Ga2TeSe, isolated sheet / DFT (r2SCAN) / mean in-plane Young's modulus of the sheet 68.00 N/m
AsSbSe2Te, sheet / DFT (PBEsol) / mean in-plane Young's modulus of the sheet 66.43 N/m
lead chloride PbCl2, isolated sheet / SCAN / mean in-plane Young's modulus of the sheet 19.28 N/m
titanium sulfide TiS2, isolated sheet / DFT (r2SCAN) / mean in-plane Young's modulus of the sheet 84.67 N/m
indium gallium sulfide InGaS2, isolated sheet / PBE+D3 / mean in-plane Young's modulus of the sheet 63.90 N/m
W2S3Se, isolated sheet / DFT (PBE) / mean in-plane Young's modulus of the sheet 136.9 N/m
Mo2SSe3, isolated sheet / DFT (PBEsol) / mean in-plane Young's modulus of the sheet 117.9 N/m
MoSTe, isolated sheet / vdW-DF-cx / mean in-plane Young's modulus of the sheet 109.7 N/m
molybdenum sulfide MoS2, isolated sheet / RPBE / mean in-plane Young's modulus of the sheet 118.7 N/m
platinum sulfide PtS2, isolated sheet / DFT (PBE) / mean in-plane Young's modulus of the sheet 81.05 N/m
tungsten molybdenum sulfide WMoS4, isolated sheet / GFN1-xTB (tight binding) / mean in-plane Young's modulus of the sheet 95.42 N/m
CdCl2, sheet / PBEsol+D3 / mean in-plane Young's modulus of the sheet 30.52 N/m
CdSnSeTe, isolated sheet / PET-OMAD-S (machine-learned potential) / mean in-plane Young's modulus of the sheet 16.76 N/m
TiO2, sheet / DFT (PBE) / mean in-plane Young's modulus of the sheet 152.9 N/m
Sb2Se3, isolated sheet / DFT (PBEsol) / mean in-plane Young's modulus of the sheet 67.76 N/m
Sn2SSe, sheet / DFT (PBEsol) / mean in-plane Young's modulus of the sheet 37.08 N/m